Calculated properties

titanium molybdenum nitride (TiMo₃N₄) in Pm3̄m
functional: DFT-r2SCAN
density of electronic states at εF: 0.55 per eV per atom

lithium silver bismuth selenide (Li₂AgBi₃Se₆) in C2/m
functional: DFT-HSE06
computed Eg: 1.06 eV

potassium sodium scandium chloride (K₃Na₃ScCl₈) in R3̄m
functional: DFT-HSE06
computed smallest direct gap: 1.73 eV

intermetallic HfCoSn in P6̄2m
functional: DFT-r2SCAN
main component Vzz of the EFG tensor at Hf: 8.81 ×10²¹ V/m²
asymmetry parameter of the electric field gradient at Hf: 0.65
absolute value of eQV_zz/h at the hafnium nucleus: 718 MHz
position of the highest-frequency peak in the hafnium NQR spectrum: 147 MHz
main component Vzz of the EFG tensor at Sn: -4.36 ×10²¹ V/m²
asymmetry parameter of the electric field gradient at Sn: 0.50